We ran PBE on the (11-20) surface of trigonal InGaAsSb (P3m1, trigonal) (thickness t = 4.4 Å) and found that its electron affinity (EA) is 3.72 eV.

We ran LDA on the (010) surface of monoclinic Cd5Se2Te3 (Cm, monoclinic) (thickness t = 6.9 Å) and found that its electron affinity (EA) is 4.20 eV.

We ran HSE06@PBE on the (001) surface of CaC2-type BaO2 (thickness t = 10.4 Å) and found that its electron affinity (EA) is 1.60 eV.

We ran HSE06@PBE on the (100) surface of orthorhombic indium aluminum nitride (In2AlN3) (Cmc21, orthorhombic) (thickness t = 5.1 Å) and found that its electron affinity (EA) is 4.21 eV.

When the (100) surface of orthorhombic B3NP2 (Imm2, orthorhombic) (thickness t = 9.0 Å) is calculated with SCAN, the electron affinity (EA) is 4.52 eV.

We ran PBE+D3(BJ) on the (11-20) surface of hexagonal KCaCO3F (P-6m2, hexagonal) (thickness t = 7.6 Å) and found that its electron affinity (EA) is 1.29 eV.

We ran r2SCAN+D4 on the (11-20) surface of trigonal Al2NP (P3m1, trigonal) (thickness t = 5.2 Å) and found that its electron affinity (EA) is 3.75 eV.

We ran r2SCAN+rVV10 on a sheet of WMoO6 (Pmc21) (2 layers) (remark: doubtful) and found that its electron affinity (EA) is 8.14 eV.